SiC [P63mc], extrinsic stacking fault on (0001), repeated every 53 Å; HSE06 on r2SCAN geometries; calculated BGN: 0.593 eV; VBM shift relative to the perfect crystal: 0.072 eV; conduction band minimum relative to that of the pristine bulk: -0.521 eV; calculated bandgap of the fault-free crystal: 3.160 eV
AlN [F-43m], (111) extrinsic stacking fault, image separation of 48 Å; TASK on r2SCAN geometries (remark: not checked against measurements); calculated BGN: 0.162 eV; VBM shift relative to the perfect crystal: 0.149 eV; conduction band minimum relative to that of the pristine bulk: -0.013 eV
InP [F-43m], (111) ISF, εxx = εyy = +2% with x and y in the plane, one per 47 Å in a periodic cell; TASK on r2SCAN geometries (remark: not checked against measurements; a shift away from the gap comes only from the repetition); calculated BGN: -0.021 eV; VBM shift relative to the perfect crystal: -0.006 eV; conduction band minimum relative to that of the pristine bulk: 0.015 eV
InAs [F-43m], hexagonal stacking inclusion, four layers thick, on (111), two interfaces together, periodic repeat of 56 Å; TASK on r2SCAN geometries (remark: not checked against measurements; a shift away from the gap comes only from the repetition); calculated BGN: -0.003 eV; VBM shift relative to the perfect crystal: 0.017 eV; conduction band minimum relative to that of the pristine bulk: 0.020 eV